First-principles data

The etch step (*O)2Si(OH)2 + H2O(g) + NH3(g) → (*O)Si(OH)3 + *OH + NH3(g) (H2O breaking the Si-O back bond, with NH3 as the proton's relay; once the site has reacted with 1 H2O) on α-cristobalite SiO2(101) surface with 4.9 single silanols/nm² (periodic slab with a lateral area of 1.63 nm²) was studied in rev-vdW-DF2//r2SCAN+rVV10 (remark: r2SCAN+rVV10 missed its lab check on barriers; a higher saddle may lie on the way; the saddle covers only a later part of the step; the saddle covers only part of the step), where its reverse barrier height measured from the adsorbed product state equals 0.41 eV.

Within rev-vdW-DF2//r2SCAN+rVV10, the etch step (*Si)SiF3 + H2O(g) → *SiH + SiF3(OH)(g) (H2O breaking the last Si-Si back bond; once the site has reacted with 2 F2) on F-terminated Si(111) (one F per surface Si atom) (periodic slab with a lateral area of 1.15 nm²) (remark: r2SCAN+rVV10 missed its lab check on barriers; an adsorbed atom starts beneath the surface; may include the relief of strain in an etched pit; other bonds change too) is found to have a reverse barrier height measured from the adsorbed product state of 1.97 eV.